Simulation summary

crystal	space group	case	method	remark	result
cubic SrPt₄In	#216	Tl-on-In substitution, substitution level 1/4	DFT-HSE06	-	density of states within about 0.4 eV of the Fermi level 0.275 states/eV per atom
tetragonal Ta₂NbRh₂Co₇	#99	-	DFT-r2SCAN	-	density of states within about 0.4 eV of the Fermi level 0.786 states/eV per atom
trigonal Hf₃Co₂NiSi₃	#156	neutral Hf vacancy defect (next to 3 Co, 1 Ni and 6 Si), 36 atoms/cell	r2SCAN+rVV10	-	density of states within about 0.4 eV of the Fermi level 0.520 states/eV per atom; spin polarisation near the Fermi level 0.48 %; net spin moment of the cell 3.632 μB; largest spin moment on one atom 1.252 μB
orthorhombic BaCo₂S₃	#63	Cl-on-S substitution (4-fold site), substitution level 1/12	DFT-r2SCAN	doubtful	density of states within about 0.4 eV of the Fermi level 0.390 states/eV per atom; spin polarisation near the Fermi level 15.91 %; net spin moment of the cell 13.04 μB
V2MoMn	P4/mmm	Re substituting for Mn, 1 in 8	r2SCAN+rVV10	-	density of states within about 0.4 eV of the Fermi level 0.568 states/eV per atom
rhombohedral Hf₂Zr₂N₃	#160	neutral N vacancy defect (next to 3 Hf and 3 Zr), 28 atoms/cell	DFT-PBEsol	doubtful: the average over energy may be far from the value at the Fermi level itself, and can even change the other way	density of states within about 0.4 eV of the Fermi level 0.471 states/eV per atom
BaMg3Ga2	C2/m	-	DFT-HSE06	-	density of states within about 0.4 eV of the Fermi level 0.388 states/eV per atom
orthorhombic MnFe₅Co₆	#71	neutral B interstitial, 24 atoms/cell	r2SCAN-L	-	density of states within about 0.4 eV of the Fermi level 0.562 states/eV per atom; spin polarisation near the Fermi level -46.00 %; net spin moment of the cell 53.48 μB; largest spin moment on one atom 3.127 μB
cubic TiPtCu₄	#216	Pd-on-Pt substitution, Pd doping level: 12.5%	r2SCAN+SOC	-	density of states within about 0.4 eV of the Fermi level 0.476 states/eV per atom
PtTe2	P-3m1	S substituting for Te, 1 in 18	DFT-PBEsol	doubtful: it relaxed to a cell whose proportions differ from the given one's by over 8%	density of states within about 0.4 eV of the Fermi level 0.391 states/eV per atom
tetragonal Y₂NiAl₈	#123	neutral Y vacancy defect, 33 atoms/cell	DFT (LDA)	-	density of states within about 0.4 eV of the Fermi level 0.321 states/eV per atom
Ru3Pt4NiAl4	Cm	neutral Al vacancy (next to 3 Al, 4 Pt and 3 Ru), 36-atom cell	DFT (LDA)	-	density of states within about 0.4 eV of the Fermi level 0.761 states/eV per atom
monoclinic ZrAl₈B₁₈	#15	mid pair	HSE12+SOC	-	density of states within about 0.4 eV of the Fermi level 0.110 states/eV per atom
tetragonal WPd₁₂In₃	#123	neutral Pd vacancy defect (site 2 of 5), 32 atoms/cell	rev-vdW-DF2	-	density of states within about 0.4 eV of the Fermi level 0.503 states/eV per atom
hexagonal NbB₂	-	Ru-on-Nb substitution, Ru doping level: 25%	DFT-r2SCAN	-	density of states within about 0.4 eV of the Fermi level 0.303 states/eV per atom
Hf2Al	I4/mcm	-	DFT-r2SCAN	-	density of states within about 0.4 eV of the Fermi level 0.968 states/eV per atom